Relaxed structures from a DFT study of AlN (F-43m); in tension along [110]

They can include metastable forms, forms that only their symmetry keeps from distorting, and reference structures, such as a clean host or a free molecule. Many lattices were held, and may come from another functional.

The crystal (AlN), relaxed in r2SCAN with its tensile strain held at 1% and its other strains free:
{"group": "Imm2", "cell": {"a": 3.092, "b": 3.119, "c": 4.341}, "sites": [["Al", "2a", 0, 0, 0.9994], ["N", "2b", 0, 0.5, 0.7506]]}

The crystal (AlN), relaxed in r2SCAN with its tensile strain held at 2.5% and its other strains free:
{"group": "Imm2", "cell": {"a": 3.099, "b": 3.165, "c": 4.301}, "sites": [["Al", "2a", 0, 0, 0.9986], ["N", "2b", 0, 0.5, 0.7514]]}

The crystal (AlN), relaxed in r2SCAN with its tensile strain held at 5% and its other strains free:
{"group": "Imm2", "cell": {"a": 3.112, "b": 3.242, "c": 4.224}, "sites": [["Al", "2a", 0, 0, 0.9972], ["N", "2b", 0, 0.5, 0.7528]]}

The crystal (AlN), relaxed in r2SCAN with its tensile strain held at 7.5% and its other strains free:
{"group": "Imm2", "cell": {"a": 3.125, "b": 3.319, "c": 4.142}, "sites": [["Al", "2a", 0, 0, 0.9959], ["N", "2b", 0, 0.5, 0.7541]]}

The crystal (AlN), relaxed in r2SCAN with its tensile strain held at 10% and its other strains free:
{"group": "Imm2", "cell": {"a": 3.139, "b": 3.397, "c": 4.049}, "sites": [["Al", "2a", 0, 0, 0.9944], ["N", "2b", 0, 0.5, 0.7556]]}

The crystal (AlN), relaxed in r2SCAN with its tensile strain held at 12.5% and its other strains free:
{"group": "Imm2", "cell": {"a": 3.153, "b": 3.474, "c": 3.948}, "sites": [["Al", "2a", 0, 0, 0.9927], ["N", "2b", 0, 0.5, 0.7573]]}

The crystal (AlN), relaxed in r2SCAN with its tensile strain held at 15% and its other strains free:
{"group": "Imm2", "cell": {"a": 3.166, "b": 3.551, "c": 3.838}, "sites": [["Al", "2a", 0, 0, 0.9905], ["N", "2b", 0, 0.5, 0.7595]]}

The crystal (AlN), relaxed in r2SCAN with its tensile strain held at 20% and its other strains free:
{"group": "Imm2", "cell": {"a": 3.167, "b": 3.705, "c": 3.568}, "sites": [["Al", "2a", 0, 0, 0.9804], ["N", "2b", 0, 0.5, 0.7696]]}

The crystal (AlN), relaxed in r2SCAN with its tensile strain held at 17.5% and its other strains free:
{"group": "Imm2", "cell": {"a": 3.171, "b": 3.628, "c": 3.713}, "sites": [["Al", "2a", 0, 0, 0.9866], ["N", "2b", 0, 0.5, 0.7634]]}

The crystal (AlN), relaxed in r2SCAN with its tensile strain held at 18.6% and its other strains free:
{"group": "Imm2", "cell": {"a": 3.171, "b": 3.662, "c": 3.653}, "sites": [["Al", "2a", 0, 0, 0.9843], ["N", "2b", 0, 0.5, 0.7657]]}

The crystal (AlN), relaxed in PBEsol with its tensile strain held at 1% and its other strains free:
{"group": "Imm2", "cell": {"a": 3.101, "b": 3.127, "c": 4.351}, "sites": [["Al", "2a", 0, 0, 0.9994], ["N", "2b", 0, 0.5, 0.7506]]}

The crystal (AlN), relaxed in PBEsol with its tensile strain held at 2.5% and its other strains free:
{"group": "Imm2", "cell": {"a": 3.108, "b": 3.173, "c": 4.306}, "sites": [["Al", "2a", 0, 0, 0.9985], ["N", "2b", 0, 0.5, 0.7515]]}

The crystal (AlN), relaxed in PBEsol with its tensile strain held at 5% and its other strains free:
{"group": "Imm2", "cell": {"a": 3.121, "b": 3.251, "c": 4.226}, "sites": [["Al", "2a", 0, 0, 0.997], ["N", "2b", 0, 0.5, 0.753]]}

The crystal (AlN), relaxed in PBEsol with its tensile strain held at 7.5% and its other strains free:
{"group": "Imm2", "cell": {"a": 3.136, "b": 3.328, "c": 4.135}, "sites": [["Al", "2a", 0, 0, 0.9955], ["N", "2b", 0, 0.5, 0.7545]]}

The crystal (AlN), relaxed in PBEsol with its tensile strain held at 10% and its other strains free:
{"group": "Imm2", "cell": {"a": 3.152, "b": 3.406, "c": 4.033}, "sites": [["Al", "2a", 0, 0, 0.9938], ["N", "2b", 0, 0.5, 0.7562]]}

The crystal (AlN), relaxed in PBEsol with its tensile strain held at 12.5% and its other strains free:
{"group": "Imm2", "cell": {"a": 3.169, "b": 3.483, "c": 3.919}, "sites": [["Al", "2a", 0, 0, 0.9917], ["N", "2b", 0, 0.5, 0.7583]]}

The crystal (AlN), relaxed in PBEsol with its tensile strain held at 15% and its other strains free:
{"group": "Imm2", "cell": {"a": 3.18, "b": 3.56, "c": 3.793}, "sites": [["Al", "2a", 0, 0, 0.9887], ["N", "2b", 0, 0.5, 0.7613]]}

The crystal (AlN), relaxed in PBEsol with its tensile strain held at 20% and its other strains free:
{"group": "Imm2", "cell": {"a": 3.165, "b": 3.715, "c": 3.447}, "sites": [["Al", "2a", 0, 0, 0.9714], ["N", "2b", 0, 0.5, 0.7786]]}

The crystal (AlN), relaxed in PBEsol with its tensile strain held at 18.75% and its other strains free:
{"group": "Imm2", "cell": {"a": 3.181, "b": 3.677, "c": 3.57}, "sites": [["Al", "2a", 0, 0, 0.9798], ["N", "2b", 0, 0.5, 0.7702]]}

The crystal (AlN), relaxed in PBEsol with its tensile strain held at 17.5% and its other strains free:
{"group": "Imm2", "cell": {"a": 3.185, "b": 3.638, "c": 3.644}, "sites": [["Al", "2a", 0, 0, 0.9832], ["N", "2b", 0, 0.5, 0.7668]]}

The crystal (AlN), relaxed in RPBE with its tensile strain held at 1% and its other strains free:
{"group": "Imm2", "cell": {"a": 3.133, "b": 3.161, "c": 4.399}, "sites": [["Al", "2a", 0, 0, 0.9995], ["N", "2b", 0, 0.5, 0.7505]]}

The crystal (AlN), relaxed in RPBE with its tensile strain held at 2.5% and its other strains free:
{"group": "Imm2", "cell": {"a": 3.14, "b": 3.208, "c": 4.358}, "sites": [["Al", "2a", 0, 0, 0.9986], ["N", "2b", 0, 0.5, 0.7514]]}

The crystal (AlN), relaxed in RPBE with its tensile strain held at 5% and its other strains free:
{"group": "Imm2", "cell": {"a": 3.152, "b": 3.286, "c": 4.284}, "sites": [["Al", "2a", 0, 0, 0.9973], ["N", "2b", 0, 0.5, 0.7527]]}

The crystal (AlN), relaxed in RPBE with its tensile strain held at 7.5% and its other strains free:
{"group": "Imm2", "cell": {"a": 3.165, "b": 3.364, "c": 4.202}, "sites": [["Al", "2a", 0, 0, 0.996], ["N", "2b", 0, 0.5, 0.754]]}

The crystal (AlN), relaxed in RPBE with its tensile strain held at 10% and its other strains free:
{"group": "Imm2", "cell": {"a": 3.178, "b": 3.442, "c": 4.113}, "sites": [["Al", "2a", 0, 0, 0.9947], ["N", "2b", 0, 0.5, 0.7553]]}

The crystal (AlN), relaxed in RPBE with its tensile strain held at 12.5% and its other strains free:
{"group": "Imm2", "cell": {"a": 3.191, "b": 3.521, "c": 4.015}, "sites": [["Al", "2a", 0, 0, 0.9932], ["N", "2b", 0, 0.5, 0.7568]]}

The crystal (AlN), relaxed in RPBE with its tensile strain held at 15% and its other strains free:
{"group": "Imm2", "cell": {"a": 3.203, "b": 3.599, "c": 3.908}, "sites": [["Al", "2a", 0, 0, 0.9913], ["N", "2b", 0, 0.5, 0.7587]]}

The crystal (AlN), relaxed in RPBE with its tensile strain held at 17.5% and its other strains free:
{"group": "Imm2", "cell": {"a": 3.211, "b": 3.677, "c": 3.794}, "sites": [["Al", "2a", 0, 0, 0.9887], ["N", "2b", 0, 0.5, 0.7613]]}

The crystal (AlN), relaxed in RPBE with its tensile strain held at 21.25% and its other strains free:
{"group": "Imm2", "cell": {"a": 3.203, "b": 3.794, "c": 3.579}, "sites": [["Al", "2a", 0, 0, 0.979], ["N", "2b", 0, 0.5, 0.771]]}

The crystal (AlN), relaxed in RPBE with its tensile strain held at 20% and its other strains free:
{"group": "Imm2", "cell": {"a": 3.208, "b": 3.755, "c": 3.654}, "sites": [["Al", "2a", 0, 0, 0.9829], ["N", "2b", 0, 0.5, 0.7671]]}

The crystal (AlN), relaxed in RPBE with its tensile strain held at 19.26% and its other strains free:
{"group": "Imm2", "cell": {"a": 3.21, "b": 3.732, "c": 3.698}, "sites": [["Al", "2a", 0, 0, 0.9848], ["N", "2b", 0, 0.5, 0.7652]]}
